Formula  System  Functional  Remark  Shortest bond length N-Ga [Å]  Longest bond length N-Ga [Å]  Bond length N-C (to the adsorbate) [Å]
clean (10-10) surface of GaN  surface N atom (bonded to 3 Ga, and to C of the adsorbate; level with the adsorbate-free surface's top heavy atom) beside intact adsorbed acetylacetone (enol), 1.01 nm⁻² coverage  r2SCAN+rVV10  at best metastable, as a reacted form is lower  1.95  1.97  1.55